Simulation summary

r²SCAN+rVV10 predicts that Nb2WRe5 in Imm2 has a N(E) within ~0.2 eV of E_F of 0.788 states/eV per atom.
GGA-PBEsol gives Al8C2S7O in Cm (+1.5% biaxial strain in the (010) plane) a harmonic mean of the directional hole effective masses of 1.006 mₑ, a strain energy of 2.421 meV per atom and an avg. in-plane stress (+ = tension) of 1.429 GPa.
SCAN gives In in P63/mmc (remark: doubtful) a Fermi velocity averaged over the Fermi surface of 14.25 10⁵ m/s.
r²SCAN gives Mo2NiCo in P4/mmm, no. 123 (using the Mo2RhCo cell parameters) a single-crystal elastic constant C13 of 125.7 GPa, a single-crystal elastic constant C33 of 270.8 GPa, a single-crystal elastic constant C44 of 132.9 GPa, a max. atomic spin moment m_s of 1.470 μ_B and a Poisson's ratio from the Hill-averaged bulk and shear moduli of 0.279.